Calculated properties

| compound | case | method | remark | result |
|---|---|---|---|---|
| low-density a-InGaZnO4 model with ρ = 5.53 g·cm⁻³ | O atom (bonded to 3 In and 1 Zn; 3.64 Å from the defect) at an O vacancy holding one H (charge +1; as H on metal; the missing O was bonded to 3 In and 1 Zn; nearest metals In at 1.8 Å, In at 2.5 Å, In at 2.8 Å, In at 2.9 Å and Zn at 3.0 Å) | LAK on r2SCAN geometries | such values missed their lab check; a learned potential made the glass | C_Q (e²qQ/h) of ¹⁷O 2.34 MHz |
| amorphous SiO2 with 4.1 OH/nm² | butanethiol adsorbed, 1.45 nm² cell | transition-state theory on optB88-vdW//r2SCAN+rVV10 | not checked against measurements; one patch of a glass that a learned potential made; the slab has a lower form | molecular desorption activation energy from the local Arrhenius slope at 250 °C 1.03 eV; log10 of the rate coefficient for molecular desorption in s⁻¹ at 150 °C 5.2; log10 of the rate coefficient for molecular desorption in s⁻¹ at 250 °C 7.5; log10 of the rate coefficient for molecular desorption in s⁻¹ at 350 °C 9.1; log10 of the rate coefficient for molecular desorption in s⁻¹ at 450 °C 10.2 |